Simulation summary

formula; space group; case; functional; result; expt.
CuFe(CO3)2; P21; -; r2SCAN+U+rVV10; "density 3.96 g/cm³; energy above competing phases 67 meV/atom"; -
lanthanum scandium indium nitride LaSc3InN5; P-3; -; r²SCAN; net magnetic moment 0.00 μB per atom; -
K7Ti7SbTe13; P1; -; r²SCAN; "density 4.63 g/cm³; energy above competing phases 46 meV/atom; cohesive energy 3.52 eV/atom"; -
BaLa3Y2ScHfO12; P-1; -; HSE; "theoretical least direct gap 6.01 eV; theoretical band gap with spin-orbit coupling 5.97 eV"; -
calcium lanthanum gallium antimonide Ca3LaGaSb4; Pmn21; -; r²SCAN; volume 31.4 Å³ per atom; -
cesium iron selenide CsFeSe2; C2/c; -; r²SCAN; "largest atomic moment 3.38 μB; magnetisation 0.00 T; lead of parallel spins over the best other order -520 meV per magnetic atom"; -
AgGaTeS; Cc; -; DD-r2SCANH with spin-orbit coupling; excess of the least direct gap over the band gap by DD-r2SCANH 0.00 eV; -
CsCl-type VRu; -; -; r²SCAN; "shear modulus 101 GPa; Young's modulus 266 GPa"; -
nisbite (NiSb2); -; non-spin-polarized; r2SCAN+rVV10; formation energy -0.21 eV per atom; NiSb2 (ε, Pnnm): formation enthalpy -74.1 kJ/mol
Ruddlesden-Popper Sr3Mo2O7; -; -; r²SCAN; volume 13.6 Å³ per atom; -
Ag3Sn5Bi2; Cmmm; -; r2SCAN+rVV10; volume 25.4 Å³ per atom; -
Ti4VMoC3N3; R3m; -; r²SCAN; "density 5.98 g/cm³; energy above competing phases 20 meV/atom; cohesive energy 6.79 eV/atom; states at Fermi level 0.29 per eV per atom"; -
magnesium iron scandium nitride MgFe2ScN3; Cm; -; r²SCAN; net magnetic moment 0.00 μB per atom; -
yttrium scandium hafnium selenide YScHfSe5; C2; -; r2SCAN+rVV10; formation energy -1.87 eV per atom; -
iron cobalt boride Fe2Co2B; Pmma; -; r²SCAN; volume 10.2 Å³ per atom; -
Fe-Co-Rh-Ga compound Fe6Co2Rh3Ga; P2/m; double counting: fixed, bands: pbesol, kelvin: 600; PBEsol+DMFT at 600 K with a fixed double counting, paramagnetic; "paramagnet's gap by DMFT 0.0 eV; paramagnet's largest lasting local moment along one axis by DMFT 2.66 μB; largest instantaneous local moment along one axis by DMFT 2.86 μB"; -
gold oxide AuO2; P21/c; -; r²SCAN; net magnetic moment 0.00 μB per atom; -
calcium aluminum hafnium oxide CaAl2HfO6; Pnnm; -; r²SCAN; "density 5.53 g/cm³; energy above competing phases 93 meV/atom; cohesive energy 6.66 eV/atom"; -
copper magnesium zinc oxide Cu2Mg3ZnO6; C2/m; -; r²SCAN; "density 5.20 g/cm³; energy above competing phases 60 meV/atom; cohesive energy 4.58 eV/atom"; -
molybdenum germanide Mo3Ge2; P4/mbm; -; r²SCAN; net magnetic moment 0.00 μB per atom; -
Cr2SnGe; P-3m1; -; r²SCAN; "largest atomic moment 3.04 μB; magnetisation 0.00 T; size of the spin polarisation at Fermi level 0.00 %"; -
Cs5Ge2TeS6; P21/c; (001) surface; r²SCAN; surface energy 0.15 J/m²; -
barium bismuth cobalt oxide Ba2BiCoO5; Pna21; -; r2SCAN+U; "density 6.66 g/cm³; energy above competing phases 15 meV/atom"; -
Na2MgIn7; P-4m2; (101) surface; r²SCAN; surface energy 0.51 J/m²; -
strontium niobium arsenide Sr3Nb2As4; C2/c; -; r²SCAN; volume 27.8 Å³ per atom; -
palladium titanium oxide Pd2TiO4; P2/m; -; HSE; formation energy -1.63 eV per atom; -
gallium tin tantalum sulfide GaSnTaS5; P-1; -; r2SCAN+rVV10; volume 23.6 Å³ per atom; -
MnF6; P-1; -; G₀W₀@HSE06; "least direct gap within one spin by G0W0 from HSE06 3.85 eV; splitting of the conduction edge between the spins by G0W0 from HSE06 1.49 eV; band gap by G0W0 from HSE06 3.79 eV; splitting of the valence edge between the spins by G0W0 from HSE06 0.33 eV"; -
NaCa3Ni2Co2N4; Cmm2; -; GGA-PBEsol; bulk modulus 105 GPa; -
manganese titanium nitride MnTiN2; P63mc; -; r²SCAN; volume 10.7 Å³ per atom; -
Y-Co compound YCo; Pnma; -; r²SCAN; "shear modulus 28 GPa; Young's modulus 73 GPa"; -
La2ScAlO6; P21/c; -; r²SCAN; "density 6.13 g/cm³; energy above competing phases 17 meV/atom; cohesive energy 6.95 eV/atom"; -